## gaseous Hf(SH)2, name: bis(sulfanyl)hafnium
G0W0@ωB97X-D3(BJ)//ωB97X-D3(BJ) results
remark: not checked against measurements
electron binding energy of occupied level 7, numbered downward from the highest with degenerate levels taken together: 21.9 eV
electron binding energy of occupied level 8, numbered downward from the highest with degenerate levels taken together: 22.4 eV

## unbroken Si-O bond near the interface between amorphous SiO2 and β-Ga2O3(-201), 1.7 Å into the amorphous SiO2 from interface 1, total charge 0, reaction: Si-O + HF → Si-F + H-O
r2SCAN+rVV10 results
remark: one path at one site in one model; the bonds that change differ from those named; an end point may not be fully relaxed; the top is that of the reactants' approach, before the bond breaks; the reactants have a lower arrangement; not checked against measurements
forward activation energy: 0.82 eV

## diffusion of the interstitial O along the (101)[010] symmetric tilt grain boundary in θ-CuAl2
r2SCAN meta-GGA results
remark: not checked against measurements; a lower structure of the clean boundary exists
segregation energy referenced to the identical defect in bulk CuAl2 (negative values favor segregation): -0.54 eV

## solid C7H20BNSi (SMILES [BH3-][N+]1([Si](C)(C)C)CCCC1), molecular crystal, space group P21/c, Z = 4 in the primitive cell
r2SCAN+rVV10//rev-vdW-DF2 results
remark: the same calculation in rev-vdW-DF2 missed its lab check on differences between like compounds; melting and decomposition are ignored
log10(p_vap/Pa) at 25 °C: -0.8
log10(p_vap/Pa) at 50 °C: 0.5
log10(p_vap/Pa) at 100 °C: 2.6
log10(p_vap/Pa) at 150 °C: 4.1
equilibrium sublimation temperature at p = 1 Torr: 361 K

## (101)-oriented alpha-cristobalite SiO2 with 4.9 Q3 Si-OH surface sites per nm², band of the O-H stretch of OH bonded to Hf and Si (one mode per cell) at the reacting site after the step Hf-O-H* + Ti(OMe)4 → Hf-O-Ti(OMe)3* + MeOH (earlier: HfCl4 binds at O-H and loses Cl as HCl, then H2O replaces the grafted group's Cl with OH, releasing HCl (three times)), simulation cell of 1.6 nm²
DFT (PBEsol) results
remark: such values missed their lab check in r2SCAN+rVV10; the product may have lower forms
harm. freq.: 3602 cm^-1

## HfSiO4 (hafnium orthosilicate) in #141, B-for-Si substitution, total spin moment of 2 μB in the +1 charge state and 1 μB in the 0 charge state
DD-r2SCAN results
remark: the same atoms are lower as another defect; such values missed their lab check
Franck–Condon shift d_FC in charge state +1, from the geometry of charge state 0: 1.46 eV
Huang-Rhys parameter for charge state +1, from the relaxed geometry of charge state 0: 33
effective phonon energy ħΩ in charge state +1, along the +1/0 configuration coordinate: 38 meV
Franck–Condon shift d_FC in charge state 0, from the geometry of charge state +1: 1.58 eV
Huang-Rhys parameter for charge state 0, from the relaxed geometry of charge state +1: 41
effective phonon energy ħΩ in charge state 0, along the +1/0 configuration coordinate: 33 meV

## reaction Ti(N(CH3)2)3Cp(g) + 2 SiH3Cl(g) → TiSi(s) + 3 CH3NCH2(g) + SiCl2(g) + 5/2 C2H4(g) + 2 H2(g)
ωB97M(2) with measured sublimation enthalpies and rev-vdW-DF2's formation energy of the solid results
remark: the same calculation in ωB97M-V missed its lab check
ΔH_r at 298 K: 5.10 eV

## a-GaZnO (Ga:Zn = 1:5), O atom (bonded to 4 Zn; 3.06 Å from the defect) at an O vacancy (charge +2; the missing O was bonded to 2 Ga and 1 Zn; nearest metals Zn at 2.3 Å, Ga at 2.9 Å, Ga at 2.9 Å, Zn at 3.0 Å and Zn at 3.2 Å)
LAK on r2SCAN geometries results
remark: such values missed their lab check; a learned potential made the glass; includes a lasting rearrangement of the glass
nuclear quadrupole coupling constant C_Q of ¹⁷O: 2.44 MHz

## chlorinated m-HfO2(-111) with 9.2 Cl/nm², reaction Hf* + Cl* + CF3COOH(g) → Hf(CF3COO)* + HCl(g) at a top Hf atom (originally bonded to 4 O and 3 Cl), cell area 1.31 nm²
r2SCAN+rVV10 results
remark: not checked against measurements; includes the strain of a crowded layer; may include a rearrangement of the surface
ligand-uptake reaction energy: -0.79 eV

## MoOF4(g) + (CH3)2NNH2(g) → MoO(CH3N(CH3)NH)F3(g) + HF(g)
ωB97M-V//ωB97X-D3(BJ) results
remark: this method missed its lab check on transition metals' reaction enthalpies
ΔH of reaction at 298 K: -24.5 kJ/mol
Δ_rG(100 °C, 1 bar): -10.7 kJ/mol
Δ_rG(200 °C, 1 bar): -7.1 kJ/mol
Δ_rG(300 °C, 1 bar): -3.7 kJ/mol
Δ_rG(400 °C, 1 bar): -0.5 kJ/mol

## 4H-SiC(0001), with one H on each top Si atom, after replacing 12.2 H per nm² by Cl, 0.98 nm² cell
r2SCAN+rVV10 results
remark: a rebuilt layer, which a real surface needn't reach; on the hexagonally stacked one of this polytype's two terraces
initial-state mean Bader charge of the surface silicon atoms that go on to bond 1 added Cl: 2.87 e
avg. Bader partial charge, surface Si carrying 1 added Cl, after modification: 2.93 e
d_bb(Si–C), mean over intact back bonds, before modification, surface Si bonded to 1 added Cl: 1.879 Å
⟨d(Si–C)⟩ of the intact back bonds after modification for surface Si bonded to 1 of the added Cl atoms: 1.880 Å

## cubic yttrium(III) oxide, complex of a Ge-for-Y substitution and a Si-for-Y substitution, charge -2, on the Y site with 6 O at 2.25 to 2.33 Å, atom: Si with 3 O at 1.65 to 1.70 Å and 1 Ge at 2.58 Å, part of the defect
r2SCAN ΔSCF results
remark: such values missed their lab check; the frozen core may make Si's shifts 10 to 20% too large
Si 2p XPS chemical shift vs. Si on the Y site (q = +1): -1.86 eV
initial-state contribution to the Si 2p core-level shift relative to substitutional Si on the Y site in charge state +1: -1.27 eV
final-state component of the Si 2p CLS (vs. Si_Y with q = +1): -0.59 eV

## SiHI2 adsorbed on Ni-terminated δ-Ni2Si(100) (axes b < a < c) precovered with 5.7 Cl per nm², A = 1.05 nm²
rev-vdW-DF2 results
remark: this method missed its lab check on clean surfaces; an adsorbed state may be short-lived
shift in adsorption energy vs. the clean surface (positive if weaker): 0.82 eV

## rhodium (100) surface, bare before adsorption, with 27.9 × 10¹⁴ F atoms/cm² adsorbed, reaction HF(g) → F(surface) + 1/2 H2(g), cell area 1.15 nm²
rev-vdW-DF2//r2SCAN+rVV10 results
remark: r2SCAN+rVV10 missed its lab check; a rebuilt layer, which a real surface needn't reach; its electronic state is in doubt; r2SCAN+rVV10's magnetism here may be an artefact
integral reaction energy at this coverage, averaged from zero coverage: 0.57 eV

## wurtzite zinc(II) oxide in #186, Ir-for-Zn substitution, charge +2, spin 1/2, about Cs symmetry, nucleus: O with 1 Ir at 1.92 Å and 3 Zn at 2.03 to 2.11 Å, 1.92 Å from the atom with the most spin
HSE06 hybrid DFT results
remark: sensitive to the k-mesh
site-projected net spin of p character (PAW sphere): 0.064 electrons

## hydroxylated (001) surface of anatase TiO2, bearing 4.7 terminal OH groups per square nanometre, reaction O-H* + ZrCp(NMe2)3 → O-Zr(C5H5)(NMe2)2* + HNMe2 (first ligand exchange), surface supercell of 1.28 nm²
r2SCAN+rVV10 results
remark: this method missed its lab check on barriers; no saddle was found; the barrier from the intact adsorbed state is unknown
energy barrier measured from the start of the path: 0.00 eV
overall activation energy, largest rise from any state to a later one, with desorption included: 0.31 eV

## AlN(10-10) with one OH adsorbed at each top-layer Al site and one H at each top-layer N site, Cl atom (bonded to Mo; one of 2 alike) of intact adsorbed MoO2Cl2, adsorbate coverage of 1.08 per nm²
r2SCAN+rVV10 results
remark: the surface is metastable, as it has a lower form
chlorine–molybdenum bond length: 2.36 Å
height above the topmost non-hydrogen atom of the adsorbate-free surface: 1.3 Å

## interstitial O2 in a-InGaZnO with In:Ga:Zn = 3:1:2, at a site beside a void where it rests at charge 0 as a triplet O2 molecule, with O–Zn bonds of 2.27 Å and 2.13 Å
DD-PBE0 results
remark: a learned potential made the glass; not checked against measurements, and a related check on crystals missed; one site in one model; includes a lasting rearrangement of the glass
E_c − ε(−1/−2): 0.60 eV

## a-InZnO (In:Zn = 5:1), O atom (neighbours Zn at 2.04 Å (which has 4 O), In at 2.07 Å (5 O), In at 2.16 Å (6 O), In at 2.52 Å (6 O); 2.38 Å from the defect) at an O vacancy (charge +2; the missing O was bonded to 4 In; nearest metals In at 2.4 Å, In at 2.4 Å, In at 2.5 Å, In at 2.6 Å and Zn at 3.7 Å), broadening of 1 eV, energy axis shifted so the ZnO peak matches experiment
r2SCAN with half a core hole results
remark: not checked against measurements; a learned potential made the glass
peak absorption cross section at the oxygen K edge (1st peak out of 4): 1.08 Mb
O K-edge XANES peak height (absolute cross section, 2nd of 4 peaks): 0.81 Mb
σ_peak (O K-edge XAS, peak 3 of 4): 0.72 Mb
photoabsorption cross-section σ at O K-edge peak 4 of 4: 0.67 Mb

## diamond-cubic germanium, complex of a substitutional N impurity and a monovacancy, at the measured lattice, charge -2, spin 1/2, about Cs symmetry, nucleus: Ge with 4 Ge at 2.45 to 2.47 Å, 4.28 Å from the atom with the most spin, mean of 2 alike
DD-PBE0 on HSE06 geometries results
remark: probably depends on the cell's size; sensitive to the k-mesh; the isotropic part lacks core polarization
⁷³Ge isotropic HF parameter a: -4.85 MHz
⁷³Ge dipolar hyperfine constant T (A∥ = a_iso + 2T): -1.24 MHz

## a-In2O3, O atom (bonded to 3 In; 3.83 Å from the defect) at interstitial H (charge -1; as H on metal; nearest metals In at 1.9 Å, In at 2.0 Å, In at 2.9 Å, In at 3.3 Å and In at 3.4 Å)
LAK on r2SCAN geometries results
remark: such values missed their lab check; a learned potential made the glass; the structure isn't a minimum in HSE06; usually not the lowest form at this charge
nuclear quadrupole coupling constant C_Q of ¹⁷O: 3.21 MHz

## Si(CH3)2(OC(CH3)(CHC(CH3)(O))) adsorbed on the Pt(111) surface
rev-vdW-DF2 results
maximum Si–C bond distance in the adsorbate: 1.88 Å

## m-ZrO2(-111) fluorinated to 18.0 F per nm², reaction Zr* + 4 F* + 4 Zn(C2H5)2(g) → Zr vacancy + Zr(C2H5)4(g) + 4 ZnF(C2H5)(g) at a top Zr atom (originally bonded to 6 F; already out on the surface, 6.4 Å from its lattice site), 1.33 nm² supercell with the surface rebuilt
HSE06-D3(BJ)//r2SCAN+rVV10 results
remark: r2SCAN+rVV10 missed its lab check on which materials etch; the surface has many rebuilt forms, and lower ones may exist; the surface is metastable, as it has a lower form
overall reaction energy, normalised to the number of atoms removed: 7.43 eV

## a-InZnO (In:Zn = 1:3), O atom (bonded to 1 In and 3 Zn; 3.46 Å from the defect) at an O vacancy (charge +2; the missing O was bonded to 4 Zn; nearest metals Zn at 1.8 Å, Zn at 1.9 Å, Zn at 2.0 Å, Zn at 2.1 Å and Zn at 3.0 Å)
r2SCAN meta-GGA results
remark: not checked against measurements; a learned potential made the glass; without the cell's charged background, about 0.2 eV higher per unit of positive charge; with the core hole its sign may differ
initial-state oxygen 1s core-electron binding energy minus its mean value in the film without defects: 0.81 eV
initial-state contribution to the O 1s binding energy shift, referenced to the same atom with no defect present: -0.11 eV

## gaseous Nb(iPr)F4, name: tetrafluoro(isopropyl)niobium
ωB97M-V//ωB97X-D3(BJ) results
cation energy change on optimisation from the neutral molecule's geometry: -1.20 eV
energy change of the anion on relaxation from the neutral geometry: -0.59 eV

## the gas-phase protolysis In(CH3)Cl2 + HCl → InCl3 + CH4
PW6B95-D3(BJ)//ωB97X-D3(BJ) results
remark: the same calculation in ωB97M-V missed its lab check on activation energies
singlet TS enthalpy relative to isolated reactants (T = 298 K): 55.3 kJ/mol

## MgO in Fm-3m, Na on Mg's site next to Ti on Mg's site, in its lowest form at each charge
HSE06 hybrid DFT results
remark: the supercell may bias an open shell's anisotropy; not checked against measurements
ε(+1/0) − E_VBM at ΔV/V = -1.5% (hydrostatic): 3.511 eV
ε(+1/0) − E_VBM at ΔV/V = +1.5% (hydrostatic): 3.494 eV
E_v-referenced +1/0 charge-state transition energy at -2% biaxial strain in the (001) plane, most favourable orientation: 3.468 eV
E_v-referenced +1/0 charge-state transition energy at +2% biaxial strain in the (001) plane, most favourable orientation: 3.444 eV
ε(+1/0) − E_VBM for the lowest-energy orientation under [110] uniaxial stress at -1% strain: 3.480 eV
ε(+1/0) − E_VBM for the lowest-energy orientation under [110] uniaxial stress at +1% strain: 3.452 eV

## a shorted capacitor of polar (Pca21) Hf0.5Zr0.5O2 (001) between Ta-ended TaN(111) electrodes, 8 cation planes thick, ordered alloy, rock-salt TaN strained to fit the film, abrupt single-domain model, polarization counted from cubic fluorite, with 1/2 N added for each outermost cation at its top interface, polarized away from the top interface, planes counted from the interface that the polarization points away from
r2SCAN+rVV10 results
remark: not checked against measurements; an electrode reconstructed
DOS(E_F) of cation plane 1: 0.051 per eV per cation
DOS(E_F) of cation plane 2: 0.0020 per eV per cation
DOS(E_F) of cation plane 3: 0.00028 per eV per cation
DOS(E_F) of cation plane 4: 3.7e-05 per eV per cation
DOS(E_F) of cation plane 5: 4.8e-05 per eV per cation
DOS(E_F) of cation plane 6: 0.00063 per eV per cation

## a-InZnO (In:Zn = 1:1), In atom (bonded to 5 O; to 6 O without the defect; 2.46 Å from the defect) at an O vacancy (charge +2; the missing O was bonded to 3 In and 1 Zn; nearest metals Zn at 1.8 Å, In at 2.5 Å, In at 2.7 Å, In at 2.7 Å and Zn at 3.0 Å)
LAK on r2SCAN geometries results
remark: such values missed their lab check, which had only other elements; a learned potential made the glass; includes a lasting rearrangement of the glass
C_Q (e²qQ/h) of ¹¹⁵In: 365 MHz

## reaction Al(C2H5)3* → Al(C2H5)2* + C2H5* on Al/Sc-terminated Al3Sc(111) precovered with 2.5 (Cp) per nm², A = 2.03 nm²
RPBE//rev-vdW-DF2 results
remark: any barrier to entering the layer is left out
saddle-point energy with respect to the gaseous reactant: 1.28 eV

## pristine p(2×2)-reconstructed Si(100) with buckled dimers, I atom (bonded to Ti) of intact adsorbed TiI4, adsorbate coverage of 0.85 per nm²
HSE06 ΔSCF on r2SCAN+rVV10 geometries results
remark: its lab check passed, but had no case like this; at best metastable, as a reacted form is lower; a charge-transfer final state, so the main line may lie higher
E_B(I 3d5/2) (adsorbate-free surface E_vac = 0, calibrated to one experimental line): 624.17 eV

## silver (111) surface, bare before adsorption, with 10.4 × 10¹⁴ N atoms/cm² adsorbed, reaction N(g) → N(surface), cell area 0.86 nm²
r2SCAN+rVV10 results
remark: this method missed its lab check; a rebuilt layer, which a real surface needn't reach
integral reaction energy at this coverage, averaged from zero coverage: -2.31 eV